DFT results

crystal; symmetry; method; remark; result
monoclinic Cu1 O6 Pt1 Te1; C2/c, no. 15; r2SCAN; -; "high-frequency edge of the phonon DOS 681 cm^-1; average phonon frequency ⟨ω⟩ 391 cm^-1; Debye temperature ΘD based on the mean phonon frequency ⟨ω⟩ 751 K; largest gap in the phonon spectrum 111 cm^-1; zero-point vibrational energy (ZPVE) 72.8 meV per atom; specific heat at constant volume at 298 K 0.339 J/(g K)"
orthorhombic As1 Cu3 S2 Se2; Fmm2, no. 42; r2SCAN; may be too low, without LO-TO splitting; high-frequency edge of the phonon DOS 320 cm^-1
orthorhombic F1 O1 Rh1; Pmmn, no. 59; r²SCAN+rVV10; -; "high-frequency edge of the phonon DOS 632 cm^-1; zone-center wavenumber νLO of the highest longitudinal mode 627 cm^-1; average phonon frequency ⟨ω⟩ 376 cm^-1; Debye temperature ΘD based on the mean phonon frequency ⟨ω⟩ 721 K; largest gap in the phonon spectrum 101 cm^-1; zero-point vibrational energy (ZPVE) 69.9 meV per atom"
tetragonal Al1 N1 Nd2 O3; I4mm, no. 107; r2SCAN; -; "high-frequency edge of the phonon DOS 783 cm^-1; zone-center wavenumber νLO of the highest longitudinal mode 751 cm^-1; average phonon frequency ⟨ω⟩ 347 cm^-1; Debye temperature ΘD based on the mean phonon frequency ⟨ω⟩ 666 K; largest gap in the phonon spectrum 0 cm^-1; zero-point vibrational energy (ZPVE) 64.5 meV per atom"
triclinic copper zirconium fluoride CuZrF6; P-1, no. 2; r2SCAN; -; "high-frequency edge of the phonon DOS 658 cm^-1; zone-center wavenumber νLO of the highest longitudinal mode 658 cm^-1; average phonon frequency ⟨ω⟩ 264 cm^-1; Debye temperature ΘD based on the mean phonon frequency ⟨ω⟩ 506 K; largest gap in the phonon spectrum 23 cm^-1; zero-point vibrational energy (ZPVE) 49.0 meV per atom"
monoclinic S1 Se5 Sn6; C2/m, no. 12; r²SCAN+rVV10; "has imaginary modes; may be too low, without LO-TO splitting"; high-frequency edge of the phonon DOS 186 cm^-1
hexagonal GdH3; P-3c1, no. 165; r2SCAN; "has imaginary modes; may be too low, without LO-TO splitting"; high-frequency edge of the phonon DOS 1375 cm^-1
tetragonal radium iron selenide RaFe2Se4; I4/m, no. 87; r²SCAN+rVV10; -; "high-frequency edge of the phonon DOS 319 cm^-1; average phonon frequency ⟨ω⟩ 146 cm^-1; Debye temperature ΘD based on the mean phonon frequency ⟨ω⟩ 280 K; largest gap in the phonon spectrum 17 cm^-1; zero-point vibrational energy (ZPVE) 27.2 meV per atom; specific heat at constant volume at 298 K 0.253 J/(g K)"
melilite-type Eu2MgSi2O7; -; r2SCAN; may be too low, without LO-TO splitting; high-frequency edge of the phonon DOS 1046 cm^-1
cubic barium iron niobium oxide Ba2FeNbO6; Fm-3m, no. 225; r²SCAN+U; -; "high-frequency edge of the phonon DOS 771 cm^-1; average phonon frequency ⟨ω⟩ 298 cm^-1; Debye temperature ΘD based on the mean phonon frequency ⟨ω⟩ 572 K; largest gap in the phonon spectrum 139 cm^-1; zero-point vibrational energy (ZPVE) 55.5 meV per atom; specific heat at constant volume at 298 K 0.395 J/(g K)"
BaMn(AsO4)2; C2/m; r²SCAN+U; -; "high-frequency edge of the phonon DOS 936 cm^-1; zone-center wavenumber νLO of the highest longitudinal mode 917 cm^-1; average phonon frequency ⟨ω⟩ 401 cm^-1; Debye temperature ΘD based on the mean phonon frequency ⟨ω⟩ 769 K; largest gap in the phonon spectrum 109 cm^-1; zero-point vibrational energy (ZPVE) 74.5 meV per atom"
tetragonal F1 Pr1 S1; P4/nmm, no. 129; r2SCAN; -; "high-frequency edge of the phonon DOS 409 cm^-1; zone-center wavenumber νLO of the highest longitudinal mode 405 cm^-1; average phonon frequency ⟨ω⟩ 209 cm^-1; Debye temperature ΘD based on the mean phonon frequency ⟨ω⟩ 401 K; largest gap in the phonon spectrum 0 cm^-1; zero-point vibrational energy (ZPVE) 38.9 meV per atom"
Ba2Ru3O10; C2/m; r2SCAN; may be too low, without LO-TO splitting; high-frequency edge of the phonon DOS 828 cm^-1
La3BiS6; R-3; r²SCAN+rVV10; -; "high-frequency edge of the phonon DOS 319 cm^-1; zone-center wavenumber νLO of the highest longitudinal mode 316 cm^-1; average phonon frequency ⟨ω⟩ 163 cm^-1; Debye temperature ΘD based on the mean phonon frequency ⟨ω⟩ 313 K; largest gap in the phonon spectrum 7 cm^-1; zero-point vibrational energy (ZPVE) 30.4 meV per atom"
Mn2AlCr3S8; R-3m; r2SCAN; -; "high-frequency edge of the phonon DOS 402 cm^-1; zone-center wavenumber νLO of the highest longitudinal mode 398 cm^-1; average phonon frequency ⟨ω⟩ 249 cm^-1; Debye temperature ΘD based on the mean phonon frequency ⟨ω⟩ 477 K; largest gap in the phonon spectrum 0 cm^-1; zero-point vibrational energy (ZPVE) 46.3 meV per atom"
orthorhombic cesium ruthenium oxide Cs2RuO4; Pnma, no. 62; r2SCAN; -; "high-frequency edge of the phonon DOS 847 cm^-1; zone-center wavenumber νLO of the highest longitudinal mode 847 cm^-1; average phonon frequency ⟨ω⟩ 250 cm^-1; Debye temperature ΘD based on the mean phonon frequency ⟨ω⟩ 479 K; largest gap in the phonon spectrum 486 cm^-1; zero-point vibrational energy (ZPVE) 46.5 meV per atom"
Cs2Pt3O8; C2/m; r2SCAN; may be too low, without LO-TO splitting; high-frequency edge of the phonon DOS 632 cm^-1
orthorhombic ordered Sr0.75Ca0.25S; Cmmm, no. 65; r²SCAN+rVV10; -; "high-frequency edge of the phonon DOS 310 cm^-1; zone-center wavenumber νLO of the highest longitudinal mode 310 cm^-1; average phonon frequency ⟨ω⟩ 172 cm^-1; Debye temperature ΘD based on the mean phonon frequency ⟨ω⟩ 330 K; largest gap in the phonon spectrum 0 cm^-1; zero-point vibrational energy (ZPVE) 32.0 meV per atom"
CsHoSiS4; P212121; r²SCAN+rVV10; -; "high-frequency edge of the phonon DOS 589 cm^-1; zone-center wavenumber νLO of the highest longitudinal mode 589 cm^-1; average phonon frequency ⟨ω⟩ 221 cm^-1; Debye temperature ΘD based on the mean phonon frequency ⟨ω⟩ 424 K; largest gap in the phonon spectrum 95 cm^-1; zero-point vibrational energy (ZPVE) 41.1 meV per atom"
monoclinic B2 Na2 O7 Y2; P2_1/c, no. 14; r2SCAN; -; "high-frequency edge of the phonon DOS 1406 cm^-1; zone-center wavenumber νLO of the highest longitudinal mode 1401 cm^-1; average phonon frequency ⟨ω⟩ 446 cm^-1; Debye temperature ΘD based on the mean phonon frequency ⟨ω⟩ 857 K; largest gap in the phonon spectrum 232 cm^-1; zero-point vibrational energy (ZPVE) 83.0 meV per atom"
Cu8O7; Cm; r2SCAN; may be too low, without LO-TO splitting; high-frequency edge of the phonon DOS 669 cm^-1
cubic As1 Na3 S3; P2_13, no. 198; r2SCAN; -; "high-frequency edge of the phonon DOS 378 cm^-1; zone-center wavenumber νLO of the highest longitudinal mode 377 cm^-1; average phonon frequency ⟨ω⟩ 170 cm^-1; Debye temperature ΘD based on the mean phonon frequency ⟨ω⟩ 326 K; largest gap in the phonon spectrum 80 cm^-1; zero-point vibrational energy (ZPVE) 31.6 meV per atom"
Ni2In3; P-3m1; r2SCAN; -; "high-frequency edge of the phonon DOS 222 cm^-1; average phonon frequency ⟨ω⟩ 137 cm^-1; Debye temperature ΘD based on the mean phonon frequency ⟨ω⟩ 264 K; largest gap in the phonon spectrum 0 cm^-1; zero-point vibrational energy (ZPVE) 25.6 meV per atom; specific heat at constant volume at 298 K 0.259 J/(g K)"
monoclinic barium chromium oxide Ba2CrO4; P2_1/c, no. 14; r²SCAN+U; -; "high-frequency edge of the phonon DOS 803 cm^-1; zone-center wavenumber νLO of the highest longitudinal mode 803 cm^-1; average phonon frequency ⟨ω⟩ 278 cm^-1; Debye temperature ΘD based on the mean phonon frequency ⟨ω⟩ 534 K; largest gap in the phonon spectrum 267 cm^-1; zero-point vibrational energy (ZPVE) 51.8 meV per atom"
LaIr2O6; P-31m; r2SCAN; -; "high-frequency edge of the phonon DOS 682 cm^-1; average phonon frequency ⟨ω⟩ 342 cm^-1; Debye temperature ΘD based on the mean phonon frequency ⟨ω⟩ 656 K; largest gap in the phonon spectrum 0 cm^-1; zero-point vibrational energy (ZPVE) 63.6 meV per atom; specific heat at constant volume at 298 K 0.281 J/(g K)"
rhombohedral potassium bismuth indium bromide K2BiInBr6; R3, no. 146; r²SCAN+rVV10; -; "high-frequency edge of the phonon DOS 168 cm^-1; zone-center wavenumber νLO of the highest longitudinal mode 168 cm^-1"
rhombohedral Cr2 H6 In3 K1 O14; R-3m, no. 166; r2SCAN; -; "high-frequency edge of the phonon DOS 3628 cm^-1; zone-center wavenumber νLO of the highest longitudinal mode 3623 cm^-1; average phonon frequency ⟨ω⟩ 669 cm^-1; Debye temperature ΘD based on the mean phonon frequency ⟨ω⟩ 1283 K; largest gap in the phonon spectrum 2534 cm^-1; zero-point vibrational energy (ZPVE) 124.4 meV per atom"
orthorhombic barium lanthanum manganese oxide Ba3LaMn2O8; Amm2, no. 38; r²SCAN+U; "has imaginary modes; may be too low, without LO-TO splitting"; high-frequency edge of the phonon DOS 567 cm^-1
trigonal I1 La1 Ni1 O6; P312, no. 149; r2SCAN; -; "high-frequency edge of the phonon DOS 741 cm^-1; average phonon frequency ⟨ω⟩ 363 cm^-1; Debye temperature ΘD based on the mean phonon frequency ⟨ω⟩ 697 K; largest gap in the phonon spectrum 34 cm^-1; zero-point vibrational energy (ZPVE) 67.6 meV per atom; specific heat at constant volume at 298 K 0.403 J/(g K)"
monoclinic Ba1 Co2 O7 Si2; C2/c, no. 15; r²SCAN+U; -; "high-frequency edge of the phonon DOS 1033 cm^-1; zone-center wavenumber νLO of the highest longitudinal mode 1029 cm^-1; average phonon frequency ⟨ω⟩ 419 cm^-1; Debye temperature ΘD based on the mean phonon frequency ⟨ω⟩ 804 K; largest gap in the phonon spectrum 136 cm^-1; zero-point vibrational energy (ZPVE) 78.0 meV per atom"
rhombohedral strontium palladium oxide Sr2Pd3O8; R-3m, no. 166; r2SCAN; -; "high-frequency edge of the phonon DOS 660 cm^-1; zone-center wavenumber νLO of the highest longitudinal mode 658 cm^-1; average phonon frequency ⟨ω⟩ 363 cm^-1; Debye temperature ΘD based on the mean phonon frequency ⟨ω⟩ 696 K; largest gap in the phonon spectrum 13 cm^-1; zero-point vibrational energy (ZPVE) 67.5 meV per atom"
Mg2V3O8; C2/m; r²SCAN+U; -; "high-frequency edge of the phonon DOS 790 cm^-1; zone-center wavenumber νLO of the highest longitudinal mode 790 cm^-1; average phonon frequency ⟨ω⟩ 396 cm^-1; Debye temperature ΘD based on the mean phonon frequency ⟨ω⟩ 759 K; largest gap in the phonon spectrum 0 cm^-1; zero-point vibrational energy (ZPVE) 73.6 meV per atom"